{"formula": "MoOCl4(ads) on CH3-precovered Mo(110) with a CH3 areal density of 7.1 × 10^14 cm⁻²", "case": "1.12 nm² cell", "xc": "rev-vdW-DF2", "remark": "this method missed its lab check on clean surfaces; the layer rearranges into a higher form than its reference, and a lower one may exist", "ΔE_ads (negative for stable adsorption) [eV]": -3.04}
{"formula": "am-InGaZnO4 with a surface OH concentration of 6.9 per nm²", "case": "Cl atom (bonded to Ta, and to Zn of the surface) of intact adsorbed TaCl5, coverage 0.86 per nm²", "xc": "PBEsol ΔSCF on r2SCAN+rVV10 geometries", "remark": "its lab check passed, but had no case like this; one small patch, and a learned potential made the glass; the surface is metastable, as it has a lower form; at best metastable, as a reacted form is lower; a bond of the surface opens", "Cl 2p3/2 binding energy (referenced to the vacuum level of the adsorbate-free surface, calibrated to one measured line) [eV]": 203.68}
{"formula": "electron-impact cracking of ZrS2 gas to ZrS⁺ + S + 2e⁻", "xc": "CCSD(T)//ωB97X-D3(BJ)", "remark": "not checked against measurements", "reaction threshold energy from thermochemistry at 0 K [eV]": 12.02}
{"formula": "amorphous SiO2 with 4.1 OH per nm²", "case": "reaction O-H* + TaCl5 → O-TaCl4* + HCl, 1.45 nm² cell", "xc": "optB88-vdW//r2SCAN+rVV10", "remark": "r2SCAN+rVV10 missed its lab check on barriers; a lower path may exist; one patch of a glass that a learned potential made; the saddle may be that of another motion; the slab has a lower form", "Ea from the adsorbed state [eV]": 0.70, "TS energy relative to separated reactants [eV]": -0.48}
{"formula": "gas-phase reaction Ti(iBu)(OMe)3 → Ti(OMe)3 + iBu", "xc": "a collision-limit estimate on ωB97M-V//PBE0-D3(BJ)", "remark": "not checked against measurements", "upper limit of log10 k∞ (k∞ in s⁻¹) at 200 °C": -2.1, "upper limit of log10 k∞ (k∞ in s⁻¹) at 300 °C": 2.1, "upper limit of log10 k∞ (k∞ in s⁻¹) at 400 °C": 5.1}
{"formula": "the reaction SiCH3* → CH3* + Si* on Ni/Si-terminated NiSi(111)", "xc": "optB88-vdW//rev-vdW-DF2", "remark": "not checked against measurements", "reaction energy with each species adsorbed separately [eV]": -0.27}
{"formula": "amorphous In-Zn oxide (In:Zn = 1:5)", "case": "O atom (bonded to 4 Zn; 3.19 Å from the defect) at interstitial H (charge -1; as H on metal; nearest metals Zn at 1.6 Å, Zn at 1.7 Å, Zn at 2.7 Å, Zn at 2.7 Å and Zn at 2.8 Å)", "xc": "DFT-r2SCAN", "remark": "not checked against measurements; a learned potential made the glass; usually not the lowest form at this charge; without the cell's charged background, about 0.2 eV higher per unit of positive charge; with the core hole its sign may differ", "initial-state O 1s core-level shift (CLS) from the mean O binding energy in the defect-free film [eV]": 0.05, "O 1s binding energy shift in the initial-state approximation, relative to the same atom without the defect [eV]": 0.04}
{"formula": "short-circuited Ru(0001)/wurtzite AlN(0001)/Ru(0001) capacitor", "case": "12 cation planes thick, hcp Ru strained to fit the film, abrupt single-domain model", "xc": "PBEsol with a finer k-mesh on r2SCAN+rVV10 geometries", "remark": "the same calculation in HSE06 missed its lab check; sensitive to the k-mesh", "electron barrier Φe at the interface with negative bound polarization charge [eV]": 2.57, "electron barrier height for polarization directed toward the interface [eV]": 2.70, "EF − EV at the interface that the polarisation points away from [eV]": 1.66, "Schottky barrier for holes ΦBp (P toward the contact) [eV]": 1.53}
{"formula": "Lu-doped wurtzite AlN with Lu on 33.3% of cation sites", "case": "(0001) film at -3% biaxial strain, one quasi-random Al32Lu16N48 cell, lowest unconstrained path found for polarization reversal in 48 formula units", "xc": "DFT (LDA)", "remark": "not checked against measurements", "ΔEsw (switching barrier) [meV per formula unit]": 56.2}
{"formula": "the reaction CH2NH2* → CH2* + NH2* on Si-terminated CoSi2(111)", "xc": "harmonic transition-state theory on optB88-vdW//rev-vdW-DF2", "remark": "the same calculation in rev-vdW-DF2 missed its lab check on barriers", "log₁₀ of the forward rate constant kf (s⁻¹) at 200 °C": 7.7, "log₁₀ of the forward rate constant kf (s⁻¹) at 300 °C": 8.8, "log₁₀ of the forward rate constant kf (s⁻¹) at 400 °C": 9.5, "log10 of the reverse rate coefficient in s⁻¹ per surface site at 300 °C, for unit coverages of the reacting species": 0.3}
{"formula": "silicon (Si)", "case": "zinc substitutional adjacent to hydrogen at an interstitial site, charge 0, spin 1/2, about C1 symmetry, nucleus: Si with 4 Si at 2.36 to 2.37 Å, 6.01 Å from the atom with the most spin", "xc": "r2SCAN on HSE06 geometries", "remark": "probably depends on the cell's size", "spin density integrated over the atom's Voronoi cell [electrons]": 0.029}
{"formula": "monoclinic hafnia", "sg": "P2_1/c, #14", "case": "molybdenum at an interstitial site, charge +1, spin 1/2, about C1 symmetry, nucleus: Hf with 7 O at 2.04 to 2.26 Å, 4.93 Å from the atom with the most spin", "xc": "DD-PBE0 on HSE06 geometries", "remark": "hardly checked against measurements for such a metal; the isotropic part lacks core polarization", "A_iso(¹⁷⁷Hf) [MHz]": 14.7, "¹⁷⁷Hf dipolar HFC A_dip (A∥ = A_iso + 2A_dip) [MHz]": 0.91}
{"formula": "prereactive complex in the gas-phase abstraction reaction of ZnCl2 with CH3 forming ZnCl and CH3Cl", "case": "doublet", "xc": "ωB97X-D3(BJ)", "Zn–Cl distance (bond broken in the reaction) [Å]": 2.11, "MBO of the Zn–Cl bond that breaks in the reaction": 1.04, "C–Cl separation for the bond created by the reaction [Å]": 3.45, "bond order (Mayer) of the C–Cl bond formed on going from reactants to products": 0.00}
{"formula": "θ-aluminum oxide", "case": "fluorine substitutional on oxygen adjacent to a vacancy on the oxygen sublattice, in its lowest form at each charge", "xc": "DFT-HSE06", "remark": "not checked against measurements", "lowest principal value of the force dipole tensor at defect charge q = -1, Fermi level at the top of the valence band (positive when it dilates the crystal) [eV]": -4.2, "intermediate principal value of the elastic dipole tensor (positive = expansive) for charge state -1, Fermi level at the VBM [eV]": 2.3, "highest elastic dipole principal value for the defect with charge -1, Fermi level at the top of the valence band (expansion positive) [eV]": 12.8}
{"formula": "D022 Al3Hf", "sg": "I4/mmm", "case": "D022 structure", "xc": "RPBE", "remark": "not checked against measurements", "e-ph coupling constant": 0.216, "electron–phonon transport coupling parameter λtr for current along a": 0.229, "transport electron-phonon coupling constant λtr along c": 0.211, "logarithmic average phonon frequency ω_log [meV]": 22.3}
{"formula": "gaseous WH5", "case": "name: tungsten pentahydride", "xc": "ωB97M-V//ωB97X-D3(BJ)", "W 5d character of the orbital vacated on vertical ionization [%]": 97, "rms radius of the hole orbital for vertical ionization [Å]": 1.2}
{"formula": "silicon carbide (SiC)", "sg": "P6_3mc, #186", "case": "substitutional B on the Si site at the C core of the basal 30° Shockley partial dislocation, 4H polytype, Burgers vector 1/3⟨1-100⟩, line along ⟨11-20⟩, glide plane (0001), core structure: glide set, with its core atoms paired along the line, one defect per 12.3 Å of line", "xc": "DFT-r2SCAN", "remark": "this method missed its lab check in Si", "Eb to the dislocation (q = -1, Eb > 0 attractive) [eV]": 0.28, "Eb to the dislocation (q = 0, Eb > 0 attractive) [eV]": 0.62}
{"formula": "an isolated pair of neutral Al and Nb atoms", "case": "lowest electronic state found, head-on collision, by centre-of-mass energy", "xc": "scalar-relativistic MP2", "remark": "not checked against measurements; less sure, as one determinant describes the pair poorly", "minimum internuclear distance at a collision energy of 1 eV [Å]": 1.901, "minimum internuclear distance at a collision energy of 3 eV [Å]": 1.763, "minimum internuclear distance at a collision energy of 10 eV [Å]": 1.540, "minimum internuclear distance at a collision energy of 300 eV [Å]": 0.739, "minimum internuclear distance at a collision energy of 1000 eV [Å]": 0.510}
{"formula": "the gas-phase dissociative ionization e⁻ + InOCl → InO⁺ (as loosely held pieces) + Cl + 2 e⁻", "xc": "B2GP-PLYP-D3(BJ)//ωB97X-D3(BJ)", "remark": "not checked against measurements", "reaction threshold energy from thermochemistry at 0 K [eV]": 12.10}
{"formula": "SiH2I2 adsorbed on bare RuAl(110)", "case": "coverage 1.00 per nm², intact", "xc": "r2SCAN+rVV10", "remark": "at best metastable, as a reacted form is lower in r2SCAN+rVV10", "shortest I(adsorbate)-Ru(surface) bond length [Å]": 2.70, "largest Δr(I–Si) upon adsorption [Å]": 0.049, "largest Δr(Si–H) upon adsorption [Å]": 0.006}
{"formula": "β-Si3N4(0001) slab carrying 6.0 OH and 6.0 NH surface groups per nm²", "case": "reaction O-H* + Mo(cht)(CO)3 → O-Mo(CO)3(cht·H)* (Mo(cht)(CO)3 = tricarbonyl(cycloheptatriene)molybdenum), 1.50 nm² cell, gas at 10 Pa", "xc": "transition-state theory on HSE06-D3(BJ)//r2SCAN+rVV10", "remark": "r2SCAN+rVV10 missed its lab check on sticking probabilities; the product can fall back, so it assumes a further step that takes 1 s; the slab has a lower form; with estimated vibrations", "base-10 logarithm of the per-site net rate in s⁻¹ at 150 °C, assuming no competing reactions": -9.3, "base-10 logarithm of the per-site net rate in s⁻¹ at 250 °C, assuming no competing reactions": -10.4, "base-10 logarithm of the per-site net rate in s⁻¹ at 350 °C, assuming no competing reactions": -11.2, "base-10 logarithm of the per-site net rate in s⁻¹ at 450 °C, assuming no competing reactions": -11.8}
{"formula": "an extra Na atom in amorphous SiOₓ with x = 1.75", "case": "charge +1, mean over cells", "xc": "PBEsol on r2SCAN geometries", "remark": "not checked against measurements; the glass is a bond-switching model", "migration barrier over 10 Å from the lowest-energy site [eV]": 0.60}
{"formula": "clean TiN(100) surface", "case": "reaction [C4H7O]* + MoOCl4 → Cl* + [C4H7O]MoOCl3* at a full inhibitor layer of butanal (bound by butanal → C4H7O* + ½ H2; 5.6 per nm²), 1.78 nm² cell", "xc": "r2SCAN+rVV10", "remark": "not checked against measurements", "adsorbed-product state energy with respect to the isolated reactants [eV]": -1.27}
{"formula": "the gas-phase dissociation Hf(MeCp)(NMe2)3 → Hf(NMe2)3 + MeCp", "xc": "PBE0-D3(BJ)//ωB97X-D3(BJ)", "remark": "not checked against measurements", "bond cleavage energy at 0 K [eV]": 4.16}
{"formula": "bare copper(111)", "case": "tricarbonyl(2,3-dimethylbutadiene)ruthenium adsorbed on a full inhibitor layer of acetylacetone (enol) (bound by Hacac → C5H7O2* + ½ H2; 2.7 per nm²), less one molecule per cell,, 1.48 nm² cell", "xc": "transition-state theory on optB88-vdW//r2SCAN+rVV10", "remark": "not checked against measurements; the inhibitors move aside, over an unknown barrier; with estimated vibrations", "Arrhenius activation energy of molecular desorption at 250 °C [eV]": 1.03, "common logarithm of k_des in s⁻¹ for the molecularly adsorbed species leaving intact at 150 °C": 6.1, "common logarithm of k_des in s⁻¹ for the molecularly adsorbed species leaving intact at 250 °C": 8.5, "common logarithm of k_des in s⁻¹ for the molecularly adsorbed species leaving intact at 350 °C": 10.1}
{"formula": "GaCl3 on a distorted clean cubic TaN(100) surface", "case": "coverage 0.65 per nm², intact", "xc": "rev-vdW-DF2", "remark": "partly dissociated, with a bond stretched by over 18%; the thin slab distorts; the surface is metastable, as it has a lower form; at best metastable, as a reacted form is lower in r2SCAN+rVV10", "shortest Cl(adsorbate)-Ta(surface) bond length [Å]": 2.48}
{"formula": "amorphous indium gallium zinc oxide with an atomic ratio of In:Ga:Zn = 4:2:3", "case": "O atom (bonded to 2 In and 1 Zn; 2.98 Å from the defect) at an O vacancy (charge 0; the missing O was bonded to 3 In and 1 Zn; nearest metals In at 1.8 Å, Zn at 1.8 Å, In at 2.5 Å, In at 3.1 Å and Zn at 3.6 Å)", "xc": "DFT-r2SCAN", "remark": "not checked against measurements; a learned potential made the glass; with the core hole its sign may differ", "initial-state O 1s core-level shift (CLS) from the mean O binding energy in the defect-free film [eV]": 0.00, "O 1s binding energy shift in the initial-state approximation, relative to the same atom without the defect [eV]": 0.13}
{"formula": "amorphous Ga2O3 (a-Ga2O3)", "case": "Ga atom (neighbours O at 1.78, 1.85, 1.89, 1.91 and 2.32 Å; nearest metal Ga at 2.92 Å; 4.92 Å from the defect) at an O vacancy (charge +1; the missing O was bonded to 3 Ga; nearest metals Ga at 1.9 Å, Ga at 2.4 Å, Ga at 3.0 Å, Ga at 3.2 Å and Ga at 3.7 Å)", "xc": "HSE06 on r2SCAN geometries", "remark": "not checked against measurements; a learned potential made the glass; this method's Ga and In couplings were 30 to 70% too small in two measured radicals; the isotropic part lacks core polarization; this form is never the stable one in HSE06", "isotropic ⁶⁹Ga hyperfine interaction A_iso [MHz]": 21.8, "smallest-magnitude principal value of the ⁶⁹Ga hyperfine tensor [MHz]": 20.6, "⁶⁹Ga HFC tensor principal value of intermediate magnitude [MHz]": 21.3, "⁶⁹Ga hyperfine principal value (largest in magnitude) [MHz]": 23.5}
{"formula": "aqueous speciation reaction [NbO(OH)3(H2O)2] + H4SiO4 = [NbO(H3SiO4)(OH)2(H2O)2] + H2O", "case": "ligand, in any protonation state: silicate", "xc": "r2SCAN-D4/SMD//B3LYP-D4 with no outer waters", "remark": "not checked against measurements, and ωB97M-V/SMD's mean absolute error on binding constants is 8.1 log units", "decimal logarithm of the equilibrium constant K at 25 °C": 2.8}
{"formula": "gas-phase reaction SiCl3(CH2CH2CH3) + Si(NH2)4 → SiCl2(NH2)(CH2CH2CH3) + SiCl(NH2)3", "case": "second reactant: a molecular model of an amino group; surface modeled: silicon nitride", "xc": "PBE0-D3(BJ)//ωB97X-D3(BJ)", "remark": "not checked against measurements", "enthalpy of reaction at 298 K [kJ mol⁻¹]": -14.8}
{"formula": "tetragonal (P42/nmc) Hf0.5Zr0.5O2 with Y on 6.25% of the cation sites and compensating vacancies on 1.56% of the O sites", "case": "clamped to the polar phase's (001) plane at +2% biaxial strain, in its own lowest orientation, one quasi-random Hf15Zr15Y2O63 cell", "xc": "r2SCAN+rVV10", "remark": "the tetragonal cell is distorted, and is tetragonal only on average", "effective coordination number of Y": 6.7, "mean bond length at Y sites [Å]": 2.272, "effective coordination number of Hf": 6.3, "mean bond length at Hf sites [Å]": 2.115, "effective coordination number of Zr": 6.4, "mean bond length at Zr sites [Å]": 2.129}
{"formula": "gas-phase reaction PF4 → PF3 + F", "xc": "ωB97M(2)//PBE0-D3(BJ)", "bond dissociation enthalpy, ΔH_298 [kJ mol⁻¹]": 222.1}